Calculated properties

| Crystal | Space group | System | Method | Remark | Result |
|---|---|---|---|---|---|
| NdWN₃ | #33 | (001) facet | r2SCAN | may be polar | E_surf 1.8 J m⁻² |
| CsBa₂GeO₄F | #140 | - | G0W0 with spin-orbit coupling | - | computed electronic band gap 6.6 eV |
| HfSn3O8 | Immm | - | r2SCAN | - | ρ 7.49 g/cm³; cohesion energy 5.56 eV per atom |
| LuAuSi | #216 | carriers: holes | full matrix elements in PBEsol, on HSE06's bands | - | full-matrix-element hole mobility 1200 cm²/(V s) |
| Sr₆Ni₅O₁₅ | #150 | - | r²SCAN+U | - | ρ 5.48 g/cm³; energy relative to competing phases 2 meV/atom |
| ZnMoF₅ | #15 | - | r²SCAN+U | the magnetic order is undecided | net magnetic moment μ 0.0 μB per atom |
| In₂SnTe₃ | #164 | - | r²SCAN+rVV10 | - | net magnetic moment μ 0.0 μB per atom |
| Li₃MoO₄ | #7 | - | r²SCAN+U | - | ρ 4.08 g/cm³; energy relative to competing phases 19 meV/atom |
| SrCdInSbO₆ | #146 | - | HSE06 | - | computed E_g^dir 3.36 eV; computed band gap including spin-orbit coupling 3.31 eV; ρ 6.37 g/cm³; energy relative to competing phases 36 meV/atom |
| Ag₆Sn₃Ge₃Si₄P₁₂ | #8 | (011) facet | r²SCAN+rVV10 | may be polar | E_surf 1.0 J m⁻² |
| Ti₄O₃N | #221 | - | r²SCAN+DMFT at 600 K with no U on the anions, paramagnetic | - | first plasmon energy from dynamical mean-field theory, for the best-conducting or mean polarisation 3.89 eV |
| Na6Lu8O12(O2)3 | P21/c | - | r2SCAN | - | shear modulus G 51 GPa; E-modulus 131 GPa |
| Cs₂Zn₃Te₄ | #72 | temperature: 300 | Boltzmann equation in r²SCAN | - | directionally averaged lattice thermal conductivity κ_L at 300 K from the r2SCAN phonon BTE 0.71 W/m-K; smallest eigenvalue of the κ_L tensor at 300 K (r2SCAN-BTE) 0.50 W/m-K; anisotropy factor κ_lat(max)/κ_lat(min) at T = 300 K from the BTE with the r2SCAN meta-GGA 1.71; mean phonon Γ/ω (r2SCAN, 300 K) 2.8 %; proportion of the phonon thermal conductivity due to interband tunnelling at 300 K in r2SCAN 17 % |
| Y₃BiO₆ | #148 | - | r2SCAN | - | κ_lat along the a axis at 300 K from the phonon Boltzmann equation in r2SCAN 3.08 W/m-K; κ_L along b at 300 K (r2SCAN, phonon BTE) 3.08 W/m-K; c-axis κ_lat at 300 K from first-principles Boltzmann transport (r²SCAN) 3.34 W/m-K; phonon mean free path at 50% cumulative lattice thermal conductivity at 300 K (BTE, r2SCAN) 22.4 nm; κ_L (avg., isotopically pure, 300 K, r2SCAN-BTE) 3.16 W/m-K; four-phonon scattering rate of heat-carrying phonons normalized to their total rate at 300 K (Boltzmann equation, r2SCAN functional) 10.0 % |
| MoB₃As₅ | #156 | temperature: 300 | Boltzmann equation in r²SCAN | - | directionally averaged lattice thermal conductivity κ_L at 300 K from the r2SCAN phonon BTE 90.81 W/m-K; κ_lat along the lowest-conductivity axis (T = 300 K, r²SCAN) 41.35 W/m-K; ratio of the largest to the smallest principal lattice thermal conductivity at 300 K calculated with r2SCAN 2.8; mean phonon Γ/ω (r2SCAN, 300 K) 0.1 %; ratio of coherence conductivity κ_c to total lattice thermal conductivity κ_L at 300 K (BTE with the r2SCAN functional) 0.00 % |
| Fe2ZnGa5 | P42/m | double counting: fixed, bands: r2scan, kelvin: 600 | r²SCAN+DMFT at 600 K with a fixed double counting | - | change in resistivity ρ on lowering the assumed scattering rate from Γ to Γ/10 49 % |